{"compound": "Bi6WO12", "space_group": "R-3", "method": "r2SCAN+rVV10, quasi-harmonic to first order", "r²SCAN orientation-averaged coefficient of linear thermal expansion at room temperature [ppm/°C]": 8.5, "mean αL (r²SCAN, 300–1000 K) [ppm/°C]": 8.8, "average Grüneisen parameter at room temperature (r2SCAN)": 0.89, "constant-volume thermal pressure coefficient at room temperature from the r2SCAN functional [MPa/K]": 2.03, "r2SCAN lattice thermal expansion coefficient (1/a)(da/dT) at room temperature [ppm/°C]": 6.2, "r2SCAN b-axis CTE at room temperature [ppm/°C]": 6.2}
{"compound": "Hf2PbC (hafnium lead carbide)", "space_group": "P6_3/mmc", "method": "r2SCAN, quasi-harmonic to first order", "r²SCAN orientation-averaged coefficient of linear thermal expansion at room temperature [ppm/°C]": 7.4, "mean αL (r²SCAN, 300–1000 K) [ppm/°C]": 7.9, "average Grüneisen parameter at room temperature (r2SCAN)": 1.44, "constant-volume thermal pressure coefficient at room temperature from the r2SCAN functional [MPa/K]": 2.92, "experiment": "linear thermal expansion coefficient 8.3 10⁻⁶/K (211 MAX phase, polycrystal, dilatometry)"}